Computed values

formula & system & theory & remark & (+1/0) charge transition level above the VBM of 4H-SiC [eV] \\
\hline
a C dangling bond (backed by three Si) near the interface of SiO2 on 4H-SiC(11-20) & 0.9 Å into the 4H-SiC from interface 2 & r2SCAN & one site in one model; one charge is only metastable; a lower electronic state wasn't relaxed; the same calculation in HSE06 failed its lab check & -0.11 \\